When LaYNiCu (Amm2, orthorhombic) is calculated with DFT (PBEsol), the bulk modulus is 65 GPa. When TiRuPtAl (P4mm, tetragonal) is calculated with DFT (PBEsol), the bulk modulus is 217 GPa. When CoAl6Si2 (P-62m, hexagonal) is calculated with DFT (PBEsol), the bulk modulus is 106 GPa. We ran MACE-MPA-0+D3(BJ) (machine-learned potential) on Ca4AlGa3O10 (C2, monoclinic) and found that its bulk modulus is 138 GPa.